Simulation summary

HSE06 hybrid DFT predicts that the point defect Sb_Se (next to 1 As and 1 Se) in arsenic pentaselenide in No. 43 (1 in 20) (remark: doubtful) has a computed widest gap near the Fermi level of 1.057 eV, a net spin moment of the cell of 1 μB and a largest spin moment on one atom of 0.501 μB. HSE06 hybrid DFT gives V substituting for W in Al2WO6 in P42/mnm (1 in 4) a computed widest gap near the Fermi level of 1.855 eV, a computed gap between filled and empty levels of 0.233 eV and a largest spin moment on one atom of 0.231 μB.